compound; symmetry; theory; lowest zone-centre optic mode frequency (negative when imaginary) [cm-1]
Pd3PtW2; Pmm2; PET-OMAD-S (machine-learned potential); 75.38
C3S2; Cmce; r2SCAN+D3(BJ); 25.09